Relaxed structures from a DFT study of interstitial B in MgZnSe2 (P-4m2)

They can include metastable forms and reference structures, such as a clean host or a free molecule. Learned potentials proposed many of the starting structures, and made any amorphous part.

A periodic cell (BMg12Se24Zn12, charge +3), relaxed in r2SCAN+rVV10 with forces of up to 0.11 eV/Å left:
49
Lattice="-4.0806 -8.1612 -5.8158 4.0806 -8.1612 5.8158 -8.1612 4.0806 5.8158" pbc="T T T"
Zn -2.06 -10.192 -2.866
Zn -6.481 -6.131 -2.674
Zn -2.014 -6.131 -2.687
Se -6.098 -8.199 -1.593
Se -6.042 -4.081 -1.566
Se -2.072 -12.243 -1.549
Se -2.048 -8.191 -1.478
Se -2 -4.059 -1.49
Mg -0.147 -12.134 0.03
Mg -8.086 -8.176 -0.004
Mg -4.106 -8.16 -0.005
Mg -8.021 -4.192 -0.005
Mg -4.028 -4.144 0.003
Mg -0.11 -0.132 0.006
Mg -0.058 -8.149 0.076
Mg -0.002 -4.112 0.054
Se 0.364 -14.301 1.309
Se -8.477 -2.038 1.294
Se -4.061 -10.197 1.499
Se 0.028 -2.08 1.547
Se -4.075 -2.045 1.458
Se -0.007 -10.18 1.572
Se -8.166 -6.171 1.56
Se -4.05 -6.157 1.558
Se 0.007 -6.121 1.555
Zn -6.102 -5.728 2.639
Zn -6.133 -10.219 2.691
Zn -2.034 -2.093 2.837
Zn -2.061 -10.16 2.896
Zn -1.991 -6.099 2.945
Zn 2.036 -6.113 2.911
Zn 1.99 -10.203 2.963
Zn -5.724 -2.033 3.154
Se -2.036 -8.146 4.279
Se 2.033 -8.148 4.268
Se -6.175 -4.06 4.331
Se -2.089 -4.062 4.27
Se -6.109 0.016 4.324
Se -6.104 -11.911 4.533
Se -6.148 -8.531 4.541
Mg -0.039 -4.012 5.739
B -6.116 -10.21 5.819
Mg 0.01 -8.154 5.761
Mg -3.999 -8.021 5.806
Mg -4.072 -4.067 5.813
Se -0.012 -6.076 7.277
Se -4.123 -2.036 7.31
Se -4.125 -6.06 7.387
Zn -2.049 -6.495 8.428

A periodic cell (BMg12Se24Zn12, charge +1), relaxed in r2SCAN+rVV10 with forces of up to 0.17 eV/Å left:
49
Lattice="-4.0806 -8.1612 -5.8158 4.0806 -8.1612 5.8158 -8.1612 4.0806 5.8158" pbc="T T T"
Mg -4.076 -8.184 -5.724
Se -4.073 -6.169 -4.046
Zn -2.07 -10.129 -2.858
Zn -6.253 -6.239 -2.897
B -2.491 -6.125 -2.656
Se -6.103 -4.147 -1.693
Se -2.036 -12.207 -1.456
Se -2.299 -7.912 -1.513
Se -2.309 -4.306 -1.543
Se -6.258 -8.18 -1.428
Mg -8.101 -4.215 -0.181
Mg -0.138 -4.103 -0.053
Mg -0.125 -8.041 -0.025
Mg -0.004 -12.278 0.109
Mg -4.268 -8.106 0.127
Mg -4.282 -4.076 0.086
Se -7.17 -2.049 0.868
Se -4.132 -10.203 1.538
Se -0.047 -10.141 1.46
Se 0.007 -6.053 1.535
Se -3.818 -2.043 1.548
Se -4.168 -6.078 1.626
Se -8.203 -6.048 1.589
Se 0.023 -2.09 1.556
Zn -9.024 -2.02 2.091
Zn 1.932 -10.27 2.9
Zn -6.145 -10.212 2.937
Zn -2.071 -10.19 2.855
Zn -2.035 -6.011 2.865
Zn -6.183 -6.124 3.003
Zn 2.023 -6.117 2.969
Zn -1.915 -2.057 3.047
Zn -5.789 -2.034 2.974
Se -1.927 -8.088 4.123
Se -6.168 -12.258 4.315
Se 2.069 -8.214 4.318
Se -6.198 -4.036 4.317
Se -6.213 -0.016 4.291
Se -6.148 -8.196 4.36
Se -2.09 -4.092 4.381
Mg -3.95 -8.028 5.604
Mg -0.005 -8.198 5.799
Mg -4.164 -4.101 5.892
Mg -0.024 -4.096 5.853
Mg -4.227 0.011 5.916
Se -0.081 -6.17 7.33
Se -4.159 -6.206 7.372
Se -4.119 -2.049 7.399
Zn -2.102 -6.141 8.728

A periodic cell (BMg12Se24Zn12, charge -1), relaxed in r2SCAN+rVV10:
49
Lattice="-4.0806 -8.1612 -5.8158 4.0806 -8.1612 5.8158 -8.1612 4.0806 5.8158" pbc="T T T"
B -4.114 -6.124 -3.542
Zn -2.079 -10.068 -2.958
Zn -2.197 -6.11 -2.932
Zn -5.832 -6.119 -2.467
Se -2.142 -12.151 -1.724
Se -1.979 -8.173 -1.452
Se -2.006 -4.067 -1.441
Se -6.162 -8.286 -1.286
Se -6.168 -3.948 -1.304
Mg -4.018 -8.208 0.048
Mg -3.947 -12.365 0.09
Mg -8.215 -8.195 0.138
Mg 0.038 -8.239 0.054
Mg -0.011 -4.058 0.09
Mg -4.04 -4.012 0.053
Mg -8.203 -4.015 0.152
Se -0.765 -14.309 0.462
Se -0.028 -10.376 1.464
Se -0.011 -6.157 1.52
Se -4.006 -6.109 1.521
Se -0.045 -1.928 1.511
Se -4.012 -10.261 1.555
Se -8.127 -6.104 1.584
Se -4.041 -2.012 1.632
Se -8.165 -2.004 1.665
Zn -6.066 -10.25 2.91
Zn 2.014 -6.166 2.917
Zn -6.029 -6.095 2.89
Zn -2.008 -10.227 2.965
Zn -2.009 -6.138 2.965
Zn -6.102 -2.034 2.984
Zn -2.017 -2.035 3.015
Se 1.917 -8.326 4.098
Se -5.957 -8.164 4.229
Se -6.025 -12.29 4.279
Se -1.946 -8.174 4.338
Se -6.07 -4.11 4.343
Se -1.946 -4.117 4.356
Se -6.134 -0.01 4.392
Mg -8.139 -8.049 5.448
Mg -4.009 -4.12 5.845
Mg -3.986 -8.22 5.859
Mg 0.115 -8.121 5.909
Se -4.035 -6.168 7.354
Se -4.071 -2.109 7.415
Se 0.1 -6.168 7.523
Zn -6.144 -6.294 8.626
Zn -1.969 -6.192 8.726
Mg -4.113 -4.278 11.296

A periodic cell (BMg12Se24Zn12, charge -1, atomic moments summing to 1 μB), relaxed in r2SCAN+rVV10:
49
Lattice="-4.0806 -8.1612 -5.8158 4.0806 -8.1612 5.8158 -8.1612 4.0806 5.8158" pbc="T T T"
Zn -6.606 -6.123 -2.631
Se -1.958 -12.198 -1.603
Se -1.985 -8.103 -1.533
Se -2.036 -4.098 -1.508
Se -6.149 -8.184 -1.418
Se -6.188 -4.046 -1.438
Mg -3.927 -12.329 0.032
Mg -4.01 -8.144 -0.012
Mg -4.068 -4.073 -0.007
Mg -8.187 -8.154 0.095
Mg -0.041 -4.058 0.051
Mg -8.244 -3.993 0.075
Se -1.224 -14.242 1.182
B 0.744 -14.258 1.261
Se -0.061 -10.262 1.486
Se -4.06 -10.225 1.484
Se -8.123 -6.069 1.54
Se -4.015 -6.106 1.523
Se 0.03 -6.136 1.528
Se 0.033 -1.976 1.533
Se -7.932 -1.994 1.575
Se -3.966 -2.042 1.552
Zn -10.134 -1.997 2.722
Zn 1.922 -10.252 2.911
Zn -6.094 -10.218 2.884
Zn -2.062 -10.22 2.901
Zn -10.176 -6.057 2.922
Zn -6.058 -6.086 2.883
Zn -1.986 -6.133 2.93
Zn 2.058 -6.144 2.933
Zn -5.968 -2.03 2.965
Zn -1.96 -2.037 2.95
Se 2.062 -8.224 4.246
Se -6.035 -8.146 4.205
Se -6.134 -12.255 4.266
Se -1.978 -8.182 4.293
Se -6.053 -4.088 4.319
Se -1.936 -4.095 4.318
Se -6.137 -0.008 4.375
Mg -8.028 -8.25 5.802
Mg -4.043 -8.201 5.801
Mg -8.134 -4.106 5.816
Mg -4 -4.114 5.823
Mg -8.115 -12.13 5.86
Mg 0.077 -8.144 5.85
Se -4.233 -6.162 7.31
Se -4.067 -2.078 7.348
Se -0.354 -6.155 7.396
Zn -2.312 -6.165 8.786

A periodic cell (BMg12Se24Zn12, atomic moments summing to 0.6 μB), relaxed in r2SCAN+rVV10:
49
Lattice="-4.0806 -8.1612 -5.8158 4.0806 -8.1612 5.8158 -8.1612 4.0806 5.8158" pbc="T T T"
B -4.026 -6.124 -3.488
Zn -2.152 -6.124 -2.679
Zn -6.004 -6.117 -2.618
Se -2.138 -12.177 -1.689
Se -6.108 -8.239 -1.397
Se -1.96 -8.234 -1.409
Se -6.12 -4.005 -1.38
Se -1.971 -4.024 -1.4
Mg -4.007 -12.306 0.06
Mg -8.164 -8.183 0.078
Mg -4.024 -8.204 0.058
Mg 0.048 -4.073 0.109
Mg -8.173 -4.039 0.116
Mg -4.033 -4.033 0.065
Se -0.586 -14.304 0.553
Se -0.013 -10.338 1.513
Se -0.011 -6.153 1.547
Se -4.014 -6.119 1.525
Se -0.04 -1.954 1.535
Se -4.029 -10.247 1.562
Se -8.123 -6.119 1.564
Se -4.097 -2.028 1.623
Se -8.252 -2.036 1.664
Zn -10.217 -6.025 2.85
Zn -6.082 -10.237 2.908
Zn -6.038 -6.102 2.891
Zn -2.02 -10.213 2.959
Zn -2.024 -6.148 2.969
Zn -2.054 -2.06 2.973
Zn -6.169 -2.047 2.976
Se 1.93 -8.283 4.13
Se -5.994 -8.164 4.238
Se -6.023 -12.288 4.266
Se -1.997 -8.184 4.348
Se -6.084 -4.111 4.334
Se -1.981 -4.109 4.339
Se -6.11 -0.009 4.364
Mg -8.161 -7.933 5.456
Mg -4.031 -4.112 5.837
Mg -4.037 -8.222 5.88
Mg 0.063 -8.17 5.881
Mg -8.09 -4.137 5.902
Se -4.021 -6.155 7.356
Se -4.059 -2.083 7.384
Se 0.107 -6.159 7.45
Zn -6.109 -6.258 8.64
Zn -1.957 -6.184 8.719
Zn -6.125 -2.071 8.708
Mg -4.107 -4.368 11.289

A periodic cell (BMg12Se24Zn12, charge +2, atomic moments summing to 0.7 μB), relaxed in r2SCAN+rVV10 with forces of up to 0.17 eV/Å left:
49
Lattice="-4.0806 -8.1612 -5.8158 4.0806 -8.1612 5.8158 -8.1612 4.0806 5.8158" pbc="T T T"
Mg -4.049 -8.226 -5.76
Se -4.048 -6.169 -4.057
Zn -6.289 -6.21 -2.845
B -2.714 -6.153 -2.512
Se -6.056 -4.117 -1.659
Se -2.279 -7.934 -1.574
Se -2.237 -4.337 -1.637
Se -2.035 -12.219 -1.453
Se -6.227 -8.19 -1.46
Mg -8.088 -4.212 -0.179
Mg -0.088 -8.038 -0.017
Mg -0.073 -4.146 -0.033
Mg 0.009 -12.235 0.077
Mg -4.274 -8.125 0.14
Mg -4.227 -4.111 0.094
Se -7.348 -2.031 0.987
Se -4.115 -10.208 1.543
Se -0.065 -10.13 1.46
Se -0.015 -2.11 1.531
Se -3.867 -2.048 1.505
Se -8.183 -6.056 1.569
Se -4.131 -6.099 1.624
Se 0.009 -6.079 1.56
Zn -9.164 -2.015 2.245
Zn 1.954 -10.132 2.8
Zn -6.144 -10.201 2.923
Zn -2.075 -10.166 2.875
Zn -10.236 -6.184 2.856
Zn -2.023 -6.038 2.905
Zn -6.169 -6.121 2.99
Zn 2.043 -6.109 2.959
Zn -1.965 -2.083 3.013
Zn -5.793 -2.032 2.983
Se -1.935 -8.107 4.177
Se -6.139 -12.239 4.309
Se -6.147 -8.187 4.342
Se 2.083 -8.192 4.32
Se -6.188 -4.04 4.306
Se -6.183 -0.005 4.281
Se -2.091 -4.091 4.372
Mg -3.98 -8.009 5.615
Mg 0.015 -8.173 5.801
Mg -0.03 -4.084 5.843
Mg -4.153 -4.083 5.88
Mg -4.193 0.006 5.898
Se -0.057 -6.149 7.333
Se -4.125 -6.179 7.366
Se -4.109 -2.041 7.39
Zn -2.078 -6.117 8.735

A periodic cell (BMg12Se24Zn12, charge -3), relaxed in r2SCAN+rVV10 with forces of up to 0.13 eV/Å left:
49
Lattice="-4.0806 -8.1612 -5.8158 4.0806 -8.1612 5.8158 -8.1612 4.0806 5.8158" pbc="T T T"
B -4.598 -6.626 -3.82
Zn -5.425 -8.425 -3.323
Zn -3.211 -6.397 -2.319
Se -2.077 -12.38 -1.478
Se -2.13 -4.252 -1.495
Se -1.999 -8.378 -1.378
Se -6.26 -3.987 -1.286
Se -6.181 -8.764 -1.125
Mg -0.044 -4.236 -0.01
Mg -4.094 -8.298 0.099
Mg -8.4 -3.967 0.146
Mg -4.09 -3.95 0.103
Mg -0.034 -0.089 0.05
Se 0.002 -6.27 1.54
Se -3.996 -6.134 1.455
Se 0.121 -2.209 1.488
Se -4.065 -10.349 1.63
Se -0.048 -10.35 1.558
Se -8.14 -6.106 1.563
Se -3.76 -1.986 1.623
Se -7.955 -2.032 1.674
Zn -2.003 -13.634 2.616
Zn -6.013 -6.07 2.827
Zn -5.857 -2.043 2.781
Zn 1.986 -10.382 2.94
Zn -6.162 -10.289 2.94
Zn -10.186 -6.246 2.926
Zn -2.071 -10.249 3.016
Zn 2.017 -6.263 2.959
Zn -2.038 -6.184 2.996
Se -6.06 -8.109 4.149
Se -6.179 -12.414 4.198
Se -2.027 -4.17 4.229
Se 2.001 -8.312 4.297
Se -2.049 -8.218 4.346
Se -6.04 -4.106 4.299
Se -6.139 -0.076 4.326
Mg -8.136 -8.215 5.721
Mg -8.065 -4.215 5.836
Mg -0.12 -4.179 5.812
Mg -3.972 -4.134 5.786
Mg -4.123 -8.306 5.865
Mg -0.006 -8.222 5.888
Mg -4.148 0 5.891
Se -7.065 -10.218 6.627
Se -4.203 -6.196 7.312
Se -0.136 -6.174 7.378
Se -4.146 -2.115 7.398
Zn -2.161 -6.263 8.676

A periodic cell (BMg12Se24Zn12, charge -2, atomic moments summing to 0.6 μB), relaxed in r2SCAN+rVV10:
49
Lattice="-4.0806 -8.1612 -5.8158 4.0806 -8.1612 5.8158 -8.1612 4.0806 5.8158" pbc="T T T"
B -4.686 -6.913 -3.854
Zn -2.075 -10.309 -2.887
Zn -5.995 -6.027 -2.543
Zn -3.232 -6.266 -2.443
Se -2.182 -4.222 -1.554
Se -2.084 -12.374 -1.51
Se -2.117 -8.291 -1.461
Se -6.156 -3.946 -1.303
Se -6.253 -8.166 -1.183
Mg -0.08 -4.311 -0.088
Mg -4.12 -8.231 0.125
Mg -8.271 -4.026 0.134
Mg -4.046 -3.916 0.153
Se 0.099 -2.309 1.444
Se -0.058 -10.31 1.495
Se -0.016 -6.268 1.534
Se -3.986 -6.086 1.52
Se -4.076 -10.295 1.591
Se -8.16 -6.125 1.617
Se -8.008 -2.063 1.666
Se -3.776 -1.906 1.655
Zn -1.587 -0.606 2.292
Zn -5.921 -2.04 2.831
Zn 1.99 -10.338 2.86
Zn 2.023 -6.26 2.919
Zn -6.026 -6.084 2.863
Zn -6.13 -10.306 2.957
Zn -2.059 -10.217 2.971
Zn -2.014 -6.075 3.039
Se -6.091 -12.422 4.216
Se -6.007 -8.146 4.18
Se 2.02 -8.313 4.264
Se -2.017 -8.174 4.324
Se -6.061 -4.102 4.308
Se -1.991 -4.047 4.292
Se -6.149 -0.069 4.312
Mg -8.117 -8.132 5.629
Mg -8.153 -4.17 5.769
Mg -3.981 -4.171 5.788
Mg -8.151 3.866 5.788
Mg -4.053 -8.314 5.873
Mg 0.022 -8.145 5.864
Mg -0.063 -4.187 5.862
Mg -4.246 -0.045 5.979
Se -7.258 -10.241 6.628
Se -4.121 -6.213 7.326
Se 0.067 -6.153 7.445
Se -4.102 -2.154 7.394
Zn -2.028 -6.25 8.645

A periodic cell (BMg12Se24Zn12, charge +3), relaxed in r2SCAN+rVV10 with forces of up to 0.14 eV/Å left:
49
Lattice="-4.0806 -8.1612 -5.8158 4.0806 -8.1612 5.8158 -8.1612 4.0806 5.8158" pbc="T T T"
Zn -6.136 -6.1 -2.919
Zn -2.036 -6.126 -2.891
Zn -2.01 -10.238 -2.489
Se -6.026 -4.066 -1.571
Se -6.076 -8.128 -1.5
Se -2.004 -4.085 -1.544
Se -2.053 -12.322 -1.389
Se -1.994 -8.111 -1.444
Mg -7.963 -3.916 -0.061
Mg -4.038 -8.22 0.039
Mg -4.018 -4.096 -0.028
Mg -0.037 -12.214 0.136
Mg 0.046 -8.129 0.079
B -10.187 -5.636 0.456
Se -8.491 -6.06 1.385
Se -4.097 -2.029 1.44
Se 0.375 -2.017 1.399
Se -4.059 -6.132 1.495
Se -8.191 -2.027 1.526
Se 0.008 -14.276 1.589
Se -4.044 -10.225 1.603
Se 0.012 -10.155 1.563
Se 0.028 -6.069 1.56
Zn -6.097 -9.697 2.631
Zn -6.129 -2.138 2.798
Zn 2.044 -10.217 2.914
Zn -2.018 -6.118 2.875
Zn 2.022 -6.106 2.946
Zn -1.967 -10.129 2.975
Zn -2.512 -1.998 3.192
Zn -5.627 -6.074 3.261
Se -6.086 -0.176 4.236
Se 1.979 -8.163 4.253
Se -2.079 -8.098 4.302
Se -2.03 -4.062 4.266
Se -6.088 -4.037 4.336
Se -6.162 -8.107 4.385
Se -6.137 -12.672 4.632
Mg -8.127 -0.103 5.718
Mg -4.085 -0.067 5.75
Mg -0.034 -8.096 5.79
Mg 3.867 -8.023 5.835
Mg -4.057 -8.132 5.873
Mg -4.022 -4.064 5.867
Mg -0.064 -4.079 5.876
Se -4.072 -6.092 7.381
Se -0.011 -6.115 7.378
Se -4.083 -2.01 7.393
Zn -2.041 -6.378 8.649

A periodic cell (BMg12Se24Zn12, atomic moments summing to 0.7 μB), relaxed in r2SCAN+rVV10 with forces of up to 0.12 eV/Å left:
49
Lattice="-4.0806 -8.1612 -5.8158 4.0806 -8.1612 5.8158 -8.1612 4.0806 5.8158" pbc="T T T"
Zn -6.115 -6.25 -3.189
Zn -2.123 -10.144 -2.874
B -6.122 -8.147 -2.36
Se -2.075 -12.216 -1.558
Se -6.114 -4.237 -1.634
Se -2.055 -4.067 -1.626
Se -2.121 -8.083 -1.543
Se -6.205 -8.281 -0.486
Mg -8.133 -4.092 -0.093
Mg -4.103 -4.132 -0.117
Mg -0.032 -8.132 -0.044
Mg -3.814 -8.13 0.315
Se 0.07 -14.242 1.36
Se -4.165 -2.092 1.384
Se 0.072 -2.085 1.381
Se -8.152 -2.044 1.44
Se -0.013 -10.17 1.477
Se -0.028 -6.101 1.494
Se -4.027 -10.265 1.614
Se -8.24 -5.994 1.606
Se -4.046 -6.003 1.601
Zn -2.048 -1.901 2.628
Zn -6.127 -2.076 2.834
Zn -10.197 -2.004 2.801
Zn -6.14 -10.182 2.886
Zn -6.139 -6.08 2.889
Zn -1.986 -10.285 2.957
Zn 1.943 -6.169 2.969
Zn -2.01 -6.008 2.96
Se -6.11 -12.24 4.228
Se -6.115 -8.124 4.229
Se -2.061 -8.148 4.214
Se -2.052 -3.911 4.2
Se -6.116 -0.005 4.19
Se 1.998 -8.206 4.305
Se -6.143 -4.048 4.282
Mg -8.163 -8.097 5.728
Mg -0.051 -4.001 5.743
Mg -8.187 -0.04 5.692
Mg -0.072 -8.169 5.771
Mg -4.077 -8.142 5.761
Mg -4.065 -4.025 5.755
Mg -4.516 0.032 6.142
Se -0.078 -6.078 7.189
Se -4.078 -6.092 7.268
Se -4.188 -2.109 7.44
Zn -6.114 -6.088 8.644
Zn -2.04 -6.087 8.65
Mg -4.06 -4.087 11.557

A periodic cell (BMg12Se24Zn12, atomic moments summing to 0.5 μB), relaxed in r2SCAN+rVV10:
49
Lattice="-4.0806 -8.1612 -5.8158 4.0806 -8.1612 5.8158 -8.1612 4.0806 5.8158" pbc="T T T"
Zn -5.857 -5.98 -2.965
Se -1.934 -12.158 -1.627
Se -6.025 -8.049 -1.554
Se -1.949 -8.114 -1.504
Se -6.026 -3.99 -1.48
Se -1.987 -4.013 -1.471
Mg -3.968 -12.161 -0.134
Mg -8.056 -8.09 -0.03
Mg -4.017 -8.124 -0.006
Mg -8.104 -4.033 -0.034
Mg -4.022 -4.022 0.057
Mg 0.032 -4.043 0.071
Se 0.297 -14.22 1.54
B -3.231 -13.819 1.511
Se -4.115 -10.201 1.48
Se -0.059 -10.173 1.525
Se -8.078 -6.056 1.494
Se -4.041 -6.087 1.523
Se 0.031 -6.104 1.541
Se -8.037 -1.999 1.519
Se 0.082 -1.96 1.512
Se -4.005 -1.945 1.537
Zn -6.132 -10.17 2.877
Zn -2.11 -10.2 2.867
Zn -6.067 -6.088 2.912
Zn -2.016 -6.054 2.907
Zn -10.105 -6.016 2.862
Zn -6.034 -2.021 2.91
Zn -1.951 -1.908 2.889
Zn 1.896 -10.137 2.979
Zn -10 -1.978 2.971
Se -2.121 -8.149 4.203
Se -1.988 -3.965 4.202
Se -6.101 -12.218 4.273
Se -6.106 -8.138 4.27
Se 2.061 -8.058 4.335
Se -6.04 -4.053 4.294
Se -6.097 -0.015 4.357
Mg -0.071 -8.238 5.676
Mg -8.108 -12.148 5.846
Mg -8.14 -8.143 5.826
Mg -4.095 -8.119 5.826
Mg -8.078 -4.057 5.825
Mg -3.981 -4.058 5.8
Se -0.946 -6.136 6.923
Se -4.055 -1.998 7.29
Se -4.303 -6.074 7.362
Zn -6.074 -1.978 8.687
Zn -2.426 -6.159 8.93

A periodic cell (BMg12Se24Zn12, charge -1), relaxed in r2SCAN+rVV10:
49
Lattice="-4.0806 -8.1612 -5.8158 4.0806 -8.1612 5.8158 -8.1612 4.0806 5.8158" pbc="T T T"
Zn -6.075 -6.232 -3.131
Se -5.899 -4.202 -1.742
Se -2.06 -12.296 -1.574
Se -6.037 -8.103 -1.552
Se -1.954 -8.271 -1.524
Se -1.803 -4.366 -1.465
Mg -7.955 -4.059 -0.151
Mg -3.946 -4.011 -0.144
Mg -8.063 -8.175 -0.018
Mg -4.015 -8.089 -0.02
Mg -4.013 -12.222 0.089
Mg 0.023 -8.326 0.1
Se 0.146 -14.446 1.457
Se -0.003 -10.476 1.472
Se -8.086 -6.085 1.455
Se -4.077 -6.018 1.479
Se -8.03 -2.073 1.457
Se -4.043 -2.062 1.525
Se 0.062 -2.13 1.49
Se -4.065 -10.084 1.566
Se -0.027 -6.249 1.602
Zn -6.131 -10.187 2.89
Zn -10.127 -6.18 2.861
Zn -6.085 -6.097 2.908
Zn -2.091 -5.788 2.888
Zn -10.063 -2.205 2.852
Zn -1.993 -1.936 2.869
Zn -6.037 -2.081 2.954
Zn -2.372 -9.41 3.24
B -0.748 -10.554 3.549
Zn 1.364 -10.362 3.63
Se -5.968 -12.256 4.226
Se -6.147 -8.153 4.276
Se -6.001 -0.016 4.276
Se 2.069 -8.129 4.387
Se -6.089 -4.114 4.368
Se -1.993 -3.853 4.365
Se -2.409 -7.457 4.612
Mg -0.234 -8.518 5.425
Mg -8.191 -8.361 5.738
Mg -8.028 3.942 5.72
Mg -4.024 -4.205 5.915
Mg -7.974 -0.149 5.863
Mg -4.363 -7.97 6.125
Se 0.04 -6.266 7.182
Se -4.083 -2.044 7.328
Se -4.217 -6.016 7.665
Zn -1.976 -6.148 8.581
Zn -6.107 -2.118 8.722

A periodic cell (BMg12Se24Zn12, charge -2, atomic moments summing to 0.5 μB), relaxed in r2SCAN+rVV10:
49
Lattice="-4.0806 -8.1612 -5.8158 4.0806 -8.1612 5.8158 -8.1612 4.0806 5.8158" pbc="T T T"
Zn -2.192 -10.381 -2.929
Zn -2.126 -6.208 -2.897
Zn -6.195 -6.035 -2.748
Se -2.17 -8.321 -1.639
Se -6.2 -3.972 -1.551
Se -6.239 -8.148 -1.483
Se -2.125 -4.21 -1.459
Se -2.104 -12.315 -1.391
Mg -0.107 -8.358 -0.089
Mg -4.143 -8.133 -0.005
Mg -8.107 -4.187 0.031
Mg -4.255 -4.12 -0.015
Mg -0.048 -12.341 0.125
Mg -4.17 -12.15 0.14
Mg 0.039 -0.212 0.134
Mg -0.284 -4.592 0.289
B -0.928 -6.703 1.449
Se -8.327 -6.253 1.528
Se -4.296 -6.122 1.534
Se -8.249 -2.106 1.538
Se -4.168 -2.049 1.538
Se -0.102 -14.43 1.574
Se 0.076 -10.317 1.581
Se -3.833 -10.066 1.603
Se -0.153 -2.329 1.56
Zn -1.712 -8.573 2.151
Zn -2.088 -5.727 2.803
Zn -6.275 -6.256 2.872
Zn -6.208 -2.074 2.932
Zn 2.037 -10.296 3.003
Zn -5.812 -10.199 3.005
Zn -2.163 -2.014 2.973
Se -6.215 -4.207 4.179
Se -6.111 -12.282 4.378
Se -6.171 -8.203 4.394
Se -6.309 -0.072 4.364
Se 2.062 -8.295 4.481
Se -2.106 -7.872 4.469
Se -2.2 -3.938 4.474
Mg -4.219 -0.146 5.848
Mg -4.123 -8.169 5.902
Mg -0.071 -8.118 5.888
Mg -4.344 -4.06 5.944
Se -7.052 -2.421 7.107
Se -4.114 -6.127 7.441
Se -0.045 -6.085 7.431
Se -3.779 -2.073 7.49
Zn -2.069 -6.181 8.827
Zn -5.698 -2.144 9.063

A periodic cell (BMg12Se24Zn12, charge -3), relaxed in r2SCAN+rVV10 with forces of up to 0.12 eV/Å left:
49
Lattice="-4.0806 -8.1612 -5.8158 4.0806 -8.1612 5.8158 -8.1612 4.0806 5.8158" pbc="T T T"
Zn -2.234 -10.464 -2.969
Zn -2.161 -6.201 -2.88
Zn -6.198 -6.072 -2.724
Se -2.259 -8.375 -1.735
Se -2.173 -4.133 -1.567
Se -6.237 -8.197 -1.472
Se -6.182 -4.013 -1.521
Se -2.134 -12.323 -1.355
Mg -0.205 -8.165 -0.2
Mg -4.121 -8.152 0.017
Mg -4.211 -4.156 -0.006
Mg -0.066 -12.301 0.134
Mg -8.101 -4.202 0.056
Mg -4.212 -12.134 0.166
Mg -0.338 -4.71 0.152
Mg 0.038 -0.242 0.179
B -0.913 -6.596 1.282
Se 0.079 -10.205 1.461
Se -8.325 -6.289 1.529
Se -0.171 -2.419 1.501
Se -8.27 -2.106 1.546
Se -0.13 -14.416 1.559
Se -3.773 -10.075 1.629
Se -4.254 -6.147 1.556
Se -4.147 -2.084 1.553
Zn -1.601 -8.4 2.167
Zn -1.934 -5.729 2.804
Zn 1.977 -10.222 2.935
Zn -6.253 -6.269 2.866
Zn -6.203 -2.075 2.91
Zn -5.735 -10.192 3.029
Zn -2.127 -2.087 2.985
Se -6.253 -4.195 4.148
Se -6.309 -0.078 4.345
Se -6.112 -12.289 4.419
Se -6.167 -8.199 4.421
Se 2.065 -8.317 4.532
Se -2.104 -7.958 4.536
Se -2.26 -3.976 4.52
Mg -4.13 -8.146 5.94
Mg -0.067 -8.141 5.928
Mg -4.239 -0.198 5.867
Mg -4.489 -3.968 6.015
Se -6.929 -2.421 7.176
Se -4.12 -6.078 7.44
Se -0.049 -6.088 7.45
Se -3.698 -2.053 7.552
Zn -2.083 -6.171 8.835
Zn -5.674 -2.165 9.124

A periodic cell (BMg12Se24Zn12, charge +3), relaxed in r2SCAN+rVV10:
49
Lattice="-4.0806 -8.1612 -5.8158 4.0806 -8.1612 5.8158 -8.1612 4.0806 5.8158" pbc="T T T"
Zn -6.386 -6.128 -2.791
Se -6.104 -8.147 -1.502
Se -2.041 -8.145 -1.471
Se -6.079 -4.098 -1.525
Se -2.037 -4.089 -1.468
Se -2.029 -12.628 -1.327
B -1.555 -14.31 -0.38
Mg -8.09 -4.114 0.007
Mg -4.118 -8.141 0.063
Mg -4.105 -4.125 0.059
Se -0.406 -14.276 1.244
Se -8.069 -6.155 1.547
Se -0.076 -6.142 1.487
Se -3.991 -2.072 1.542
Se -8.055 -2.037 1.495
Se -4.069 -10.181 1.563
Se -0.037 -10.14 1.602
Se -4.04 -6.133 1.57
Se 0.035 -2.136 1.665
Zn -10.102 -5.68 2.614
Zn -6.014 -2.052 2.904
Zn -6.085 -10.204 2.968
Zn -2.099 -10.212 2.986
Zn -6.033 -6.113 2.957
Zn -2.043 -6.135 2.967
Zn -2.055 -2.038 3.014
Zn -9.643 -2.036 3.228
Se -6.054 -8.155 4.315
Se -1.986 -8.171 4.309
Se -6.098 -4.073 4.287
Se -2.01 -4.098 4.31
Se -6.119 -0.049 4.321
Se -6.085 -12.237 4.355
Se 2.087 -7.838 4.5
Mg -4.009 -8.115 5.823
Mg -8.032 -7.957 5.801
Mg -8.09 -4.095 5.813
Mg -4.064 -4.072 5.791
Mg -4.075 -0.023 5.814
Mg -8.106 0.001 5.851
Mg -8.026 3.876 5.896
Mg -0.101 -8.167 5.962
Mg -0.127 -4.085 5.967
Se -4 -2.055 7.34
Se -4.071 -6.081 7.376
Se -0.173 -6.128 7.433
Zn -6.116 -6.569 8.412
Zn -6.135 -2.058 8.365
Zn -2.127 -6.143 8.873
